DFT results

MgTe (magnesium telluride), slab cut parallel to the (001) plane, approximately 12 Å thick, with Se on the outermost Te sites; PBE; EA: 3.80 eV